C2H2 adsorbed on the amorphous SiO2 surface carrying 4.1 OH per square nanometre, associative (non-dissociative) adsorption at 0.69 nm⁻²
functional: rev-vdW-DF2//r²SCAN+rVV10
remark: the same calculation in r2SCAN+rVV10 missed its lab check; one small patch, and a learned potential made the glass; the surface is metastable, as it has a lower form; at best metastable, as a reacted form is lower in r2SCAN+rVV10
adsorption energy (negative if bound): -0.44 eV

SiH4 on Cl-precovered Ru(0001) (6.9 Cl/nm²), lateral cell area: 1.02 nm²
functional: r²SCAN+rVV10//rev-vdW-DF2
remark: the same calculation in rev-vdW-DF2 missed its lab check on clean surfaces; it may split as it lands
adsorption energy (negative if bound): -1.35 eV

OH on amorphous Si3N4 bearing NH2 and NH at 4.3 and 4.3 per nm², respectively, associative (non-dissociative) adsorption at 0.86 nm⁻²
functional: ωB97M-V//r²SCAN+rVV10
remark: not checked against measurements; one small patch, and a learned potential made the glass; the surface is metastable, as it has a lower form; a bond of the surface opens
adsorption energy (negative if bound): -2.56 eV

Al(CH2CHCH2)Cl2(ads) on IrAl(110) with Al/Ir termination
functional: optB88-vdW//rev-vdW-DF2
remark: the same calculation in rev-vdW-DF2 missed its lab check
adsorption energy (negative if bound): -2.77 eV
formation energy (against Al(s), CH4(g), HCl(g) and H2(g)): -1.81 eV

AlMe3 adsorbed on Ge(111), with one Cl on each top Ge atom, coverage 0.80 per nm², intact
functional: rev-vdW-DF2//r²SCAN+rVV10
remark: not checked against measurements; counts from the monomer, though the vapour can be largely dimers
adsorption energy (negative if bound): -0.33 eV

aniline adsorbed on hydroxylated hexagonal La2O3(0001), with 10.0 OH per nm², associative (non-dissociative) adsorption at 0.83 nm⁻²
functional: ωB97M-V//r²SCAN+rVV10
remark: not checked against measurements; one of several forms of this termination; the surface is metastable, as it has a lower form; a bond of the surface opens
adsorption energy (negative if bound): -1.11 eV

AlH3(NMe3) adsorbed on bare Ir(111), coverage 0.98 per nm², intact
functional: rev-vdW-DF2
remark: the same calculation in r2SCAN+rVV10 missed its lab check; at best metastable, as a reacted form is lower in r2SCAN+rVV10
adsorption energy (negative if bound): -0.36 eV

SiH3(NMe2) adsorbed on Si0.5Ge0.5(100)-(2×1), with one Cl on each dimer atom, associative (non-dissociative) adsorption at 0.82 nm⁻²
functional: r²SCAN+rVV10
remark: not checked against measurements; one random arrangement of the alloy
adsorption energy (negative if bound): -0.33 eV

tmeda adsorbed on Ni(111), tmeda: tetramethylethylenediamine
functional: rev-vdW-DF2
remark: this method missed its lab check
adsorption energy (negative if bound): -1.58 eV
formation energy (against CH4(g), NH3(g) and H2(g)): 4.16 eV

GaCl3 adsorbed on hydroxylated β-Ga2O3(010), with 5.8 terminal OH and 5.8 bridging OH per nm², coverage 0.73 per nm², intact
functional: r²SCAN+rVV10 in VASP
remark: not checked against measurements; counts from the monomer, though the vapour can be largely dimers
adsorption energy (negative if bound): -1.98 eV

AlHCl2(ads) on NiAl(110) with Al/Ni termination
functional: r²SCAN+rVV10//rev-vdW-DF2
remark: the same calculation in rev-vdW-DF2 missed its lab check
adsorption energy (negative if bound): -2.25 eV
formation energy (against Al(s), HCl(g) and H2(g)): -3.92 eV

SiCl3F(ads) on NiSi(111) with Ni/Si termination
functional: RPBE//rev-vdW-DF2
remark: the same calculation in rev-vdW-DF2 missed its lab check
adsorption energy (negative if bound): 0.22 eV
formation energy (against HF(g), SiH4(g), HCl(g) and H2(g)): -2.99 eV

AlMe3 adsorbed on bare wurtzite ZnO(10-10), associative (non-dissociative) adsorption at 0.75 nm⁻²
functional: rev-vdW-DF2//r²SCAN+rVV10
remark: not checked against measurements; counts from the monomer, though the vapour can be largely dimers; at best metastable, as a reacted form is lower in r2SCAN+rVV10
adsorption energy (negative if bound): -2.15 eV

EtI adsorbed on TiN(111), with a full layer of O in the places of the next N, associative (non-dissociative) adsorption at 1.08 nm⁻²
functional: rev-vdW-DF2
remark: not checked against measurements; an idealized termination
adsorption energy (negative if bound): -0.35 eV

SiH4 adsorbed at the (011) face of IrSi with Si termination (axis convention b < a < c)
functional: RPBE//rev-vdW-DF2
remark: the same calculation in rev-vdW-DF2 missed its lab check; some starts fell apart, so it may be short-lived
adsorption energy (negative if bound): 0.14 eV

Hf(NEtMe)4 adsorbed on bare monoclinic HfO2(-111), associative (non-dissociative) adsorption at 0.76 nm⁻²
functional: HSE06-D3//r²SCAN+rVV10
remark: not checked against measurements
adsorption energy (negative if bound): -4.02 eV

SiH4 adsorbed on Si(111), with one Cl on each top Si atom, coverage 0.87 per nm², intact
functional: HSE06-D3//r²SCAN+rVV10
remark: not checked against measurements
adsorption energy (negative if bound): -0.18 eV

HNMe2 adsorbed on a free monolayer of WSe2, associative (non-dissociative) adsorption at 0.66 nm⁻²
functional: rev-vdW-DF2//r²SCAN+rVV10
remark: not checked against measurements
adsorption energy (negative if bound): -0.35 eV

tricarbonyl(1,3-cyclohexadiene)ruthenium adsorbed on hydroxylated α-Al2O3(0001), with 15.3 bridging OH per nm², associative (non-dissociative) adsorption at 0.73 nm⁻²
functional: HSE06-D3//r²SCAN+rVV10
remark: not checked against measurements
adsorption energy (negative if bound): -0.86 eV

Ti(NMe2)4 adsorbed on amorphous InGaZnO4 with 6.9 OH per nm², associative (non-dissociative) adsorption at 0.86 nm⁻²
functional: r²SCAN+rVV10
remark: not checked against measurements; one small patch, and a learned potential made the glass; the surface is metastable, as it has a lower form
adsorption energy (negative if bound): -2.31 eV

octafluorocyclobutane adsorbed on bare bixbyite Y2O3(111), coverage 0.52 per nm², intact
functional: HSE06-D3//r²SCAN+rVV10
remark: not checked against measurements
adsorption energy (negative if bound): -0.60 eV

CO on N-precovered Mo(110) (10.7 N/nm²), lateral cell area: 1.12 nm²
functional: optB88-vdW//rev-vdW-DF2
remark: the same calculation in rev-vdW-DF2 missed its lab check on clean surfaces; the layer has a lower arrangement that the search missed
adsorption energy (negative if bound): -1.01 eV
change in adsorption energy from the clean surface (positive if weaker): 0.90 eV

atomic O adsorbed on θ-TaN(0001), with a full layer of NH in the places of the next N, coverage 1.12 per nm²
functional: rev-vdW-DF2
remark: not checked against measurements; an idealized termination; a bond of the surface opens
adsorption energy (negative if bound): -5.20 eV
adsorption energy (against half a free O2 molecule): -2.12 eV

SiH2Cl2 adsorbed on a free monolayer of MoS2, coverage 0.72 per nm², intact
functional: RPBE-D3//r²SCAN+rVV10
remark: not checked against measurements
adsorption energy (negative if bound): -0.36 eV